Q: What does HISS give for a •C≡Si_3 centre near the polar-face 4H-SiC/SiO₂ interface (0.8 Å into the 4H-SiC from interface 2, the C face, (000-1), of 4H-SiC against SiO2, total charge +1, reaction: C-H → bare C + H on a nearby anion) (remark: one path at one site in one model; the same calculation in HSE06 missed its lab check)?
A: The energy of the transition state relative to the neutral passivated site alone and a hole at the valence edge of 4H-SiC is 2.23 eV.